Simulation summary

MgSnSb2 (#122) by r2SCAN+rVV10 shifted to the HSE06 gap → real part of the refractive index at 589 nm with the electric field perpendicular to c 3.75, index of refraction along c at a wavelength of 589 nm 3.45
W2MoSe6 (P3m1) by r2SCAN+rVV10 shifted to the HSE06 gap → real part of the refractive index at 589 nm with the electric field perpendicular to c 4.67, index of refraction along c at a wavelength of 589 nm 3.19
Bi2Sb2Te3Se3 (#160) by r2SCAN+rVV10 shifted to the HSE06 gap → real part of the refractive index at 589 nm with the electric field perpendicular to c 6.14, index of refraction along c at a wavelength of 589 nm 5.83
LiCd2InS4 (#121) by r2SCAN shifted to the HSE06 gap → real part of the refractive index at 589 nm with the electric field perpendicular to c 2.34, index of refraction along c at a wavelength of 589 nm 2.35
C9H23N3Si (#2) by r2SCAN+rVV10 shifted to the HSE06 gap → index of refraction at 589 nm for light polarized 53° from the c-axis 1.61, refractive index at 589 nm for light polarized at 43° to b 1.62, index of refraction at 589 nm for light polarized 47° from the c-axis 1.63
Rb3Ca2PaSe6 (#12) by r2SCAN+rVV10 shifted to the HSE06 gap → refractive index n for 589 nm light polarised normal to (001) 2.23, refractive index for 589 nm light polarised parallel to the b-axis 2.31, refractive index n_a at 589 nm 2.32
Li4Np3S8 (#166) by r2SCAN shifted to the HSE06 gap → real part of the refractive index at 589 nm with the electric field perpendicular to c 2.56, index of refraction along c at a wavelength of 589 nm 2.27
C10H9N3O2S (#2) by r2SCAN+rVV10 shifted to the HSE06 gap → refractive index at 589 nm for light polarized at 32° to b 1.77, index of refraction at 589 nm for light polarized 29° from the c-axis 1.83, RI at 589 nm (vibration direction 9° from a) 1.92
ZrSnS3 (#62) by r2SCAN+rVV10 shifted to the HSE06 gap → refractive index n_a at 589 nm 3.42, refractive index for 589 nm light polarised parallel to the b-axis 3.51, index of refraction along c at a wavelength of 589 nm 3.42
CaCdO2 (#123) by r2SCAN shifted to the HSE06 gap → real part of the refractive index at 589 nm with the electric field perpendicular to c 2.13, index of refraction along c at a wavelength of 589 nm 2.14
RbUS4 (#15) by r2SCAN+rVV10 shifted to the HSE06 gap → RI at 589 nm (vibration direction 4° from a) 2.45, refractive index for 589 nm light polarised parallel to the b-axis 2.61, refractive index at 589 nm for light polarized nearly perpendicular to the ab plane 2.87
NaHgPS4 (#82) by r2SCAN+rVV10 shifted to the HSE06 gap → real part of the refractive index at 589 nm with the electric field perpendicular to c 2.33, index of refraction along c at a wavelength of 589 nm 2.24
CaPbBi2O6 (#146) by r2SCAN shifted to the HSE06 gap → real part of the refractive index at 589 nm with the electric field perpendicular to c 2.41, index of refraction along c at a wavelength of 589 nm 2.32
Sm3OSF5 (Pm) by r2SCAN shifted to the HSE06 gap → index of refraction at 589 nm for light polarized 59° from the c-axis 1.88, RI at 589 nm (vibration direction 30° from a) 1.90, refractive index for 589 nm light polarised parallel to the b-axis 1.97
Sn2VI6 (#12) by r2SCAN+U+rVV10 shifted to the HSE06 gap → index of refraction at 589 nm for light polarized 37° from the c-axis 2.66, refractive index for 589 nm light polarised parallel to the b-axis 2.76, RI at 589 nm (vibration direction 51° from a) 2.79
BiXeF9 (#2) by r2SCAN+rVV10 shifted to the HSE06 gap → refractive index at 589 nm for light polarized at 16° to b 1.59, index of refraction at 589 nm for light polarized 23° from the c-axis 1.80, RI at 589 nm (vibration direction 16° from a) 1.83